{"compound": "rhombohedral Mn5Al8", "method": "HSE06 hybrid DFT", "density of electronic states g(E) within roughly 0.4 eV on either side of the Fermi level [states/eV per atom]": 0.404, "spin polarisation near the Fermi level [%]": -25.60, "highest spin moment of any atom [Bohr magnetons]": 3.975}
{"compound": "HfTi3VN5", "space_group": "Cm, no. 8", "system": "neutral antisite vanadium on the Ti sublattice (site 3 of 3), simulation box of 30 atoms", "method": "r2SCAN meta-GGA", "density of electronic states g(E) within roughly 0.4 eV on either side of the Fermi level [states/eV per atom]": 0.400}
{"compound": "B2 ruthenium monosilicide", "system": "substitutional Sb on the Ru site (Sb_Ru), substitution level 1/16", "method": "rMS-RPBEl", "density of electronic states g(E) within roughly 0.4 eV on either side of the Fermi level [states/eV per atom]": 0.264}
{"compound": "TaWSe3Te", "space_group": "Imm2, no. 44", "system": "neutral vacancy on the W sublattice (V_W), simulation box of 24 atoms", "method": "r2SCAN meta-GGA", "density of electronic states g(E) within roughly 0.4 eV on either side of the Fermi level [states/eV per atom]": 0.461}
{"compound": "Zr3AlO", "space_group": "Cmcm", "method": "r2SCAN meta-GGA", "density of electronic states g(E) within roughly 0.4 eV on either side of the Fermi level [states/eV per atom]": 0.546}
{"compound": "Pd6Bi5AsSb2", "space_group": "P1, no. 1", "system": "pair arrangement: intermediate", "method": "HSE06 hybrid DFT", "density of electronic states g(E) within roughly 0.4 eV on either side of the Fermi level [states/eV per atom]": 0.379}
{"compound": "HfTaNbC3", "space_group": "P3m1, no. 156", "method": "AM05", "density of electronic states g(E) within roughly 0.4 eV on either side of the Fermi level [states/eV per atom]": 0.414}
{"compound": "Y2Re3NiSi4", "space_group": "P-4m2, no. 115", "method": "DFT (PBEsol)", "density of electronic states g(E) within roughly 0.4 eV on either side of the Fermi level [states/eV per atom]": 0.621}